Nd3Ni3Bi4 (1 1 0) (space group I-43d, no. 220), non-spin-polarized; r²SCAN; surface energy 0.91 J/m2
Ba2BiInS5 (1 1 0) (space group Cmc2_1, no. 36); r²SCAN; surface energy 0.59 J/m2
Hg2CdTe3 (0 1 0) (space group Cc, no. 9); r²SCAN+rVV10 (remark: perhaps lowered by a distortion); surface energy 0.31 J/m2
CaMg2Bi2 (10-12) (space group P-3m1, no. 164); r²SCAN; surface energy 0.55 J/m2
defect chalcopyrite CdIn2Te4 (space group I-4), (103) surface; r²SCAN; surface energy 0.39 J/m2
LiBiGe3Te5 (10-17) (space group R3m, no. 160); r²SCAN+rVV10; surface energy 0.41 J/m2
spinel MnSc2S4 (3 1 1); r²SCAN; surface energy 0.79 J/m2
SrIn3 (30-31) (space group P6_3/mmc, no. 194); PBEsol; surface energy 0.65 J/m2
Mg2Sn3O8 (10-13) (space group P6_3mc, no. 186); r²SCAN (remark: may be polar); surface energy 1.25 J/m2
Hf3ZrN2 (space group Pm), (10-1) surface; r²SCAN; surface energy 2.33 J/m2
Pt5AuS8 (1 0 0) (space group F-43m, no. 216); r²SCAN; surface energy 0.51 J/m2
NdSe2 (space group P21/c), (212) surface; r²SCAN+rVV10; surface energy 0.83 J/m2
ErSiO (01-12) (space group R-3m, no. 166); r²SCAN; surface energy 1.20 J/m2
Zn2AsN3 (0 0 1) (space group Cmc2_1, no. 36); r²SCAN (remark: may be polar); surface energy 1.68 J/m2
β1-Mg3In (10-14); r²SCAN; surface energy 0.69 J/m2
LiAl12 (0 0 1) (space group I4/mmm, no. 139); r²SCAN; surface energy 0.79 J/m2
8H-SiC (10-11) (space group P6_3mc, no. 186); r²SCAN (remark: may be polar); surface energy 3.72 J/m2; vs experiment: SiC (hexagonal, P63mc): mean surface energy 3 J/m²
Zn2SnS4 (space group I-42m), (101) surface; r²SCAN; surface energy 0.37 J/m2
Hf7SnO16 (space group P1), (10-1) surface; r²SCAN; surface energy 1.46 J/m2
TlGa31O48 (1 -1 1) (space group P1, no. 1); r²SCAN; surface energy 1.29 J/m2
Na2CuTaSe4 (2 1 0) (space group P-42m, no. 111); r²SCAN (remark: perhaps lowered by a distortion); surface energy 0.24 J/m2
HfTeS (space group P3m1), (0001) surface; r²SCAN+rVV10; surface energy 0.16 J/m2
Ru2Si (0 0 1) (space group Pnma, no. 62); r²SCAN; surface energy 2.47 J/m2
PaPt3 (10-13) (space group P6_3/mmc, no. 194); r²SCAN; surface energy 1.65 J/m2
Ba5ScO6 (0 0 1) (space group C2/m, no. 12); r²SCAN; surface energy 0.30 J/m2
ScAl2B6 (10-12) (space group P6/mmm, no. 191); r²SCAN+rVV10; surface energy 2.23 J/m2
Ag3ZrTe4 (1 1 1) (space group P-43m, no. 215); r²SCAN+rVV10; surface energy 0.52 J/m2
Pd4B (1 1 0) (space group C2/c, no. 15); RPBE; surface energy 1.18 J/m2
L21 CeAu2In (1 0 0); PBEsol; surface energy 1.35 J/m2
Ni2Co3O8 (1 0 0) (space group C2/m, no. 12); r²SCAN; surface energy 0.94 J/m2
Na2CuP (1 0 0) (space group Cmcm, no. 63); r²SCAN; surface energy 0.45 J/m2
ScSbS3 (0 0 1) (space group P2_1/m, no. 11); r²SCAN+rVV10; surface energy 0.14 J/m2